Computed values

[DFT-r2SCAN] a-InGaZnO4 (cooling rate 3 K/ps), Ga atom (bonded to 4 O at 1.83 to 1.88 Å) (the higher in coupling of 2 such), sample 7, generated by quenching, no defect introduced (remark: such values missed their lab check; a learned potential made the glass): quadrupole coupling C_Q of ⁷¹Ga = 18.4 MHz, field-gradient asymmetry η = 0.42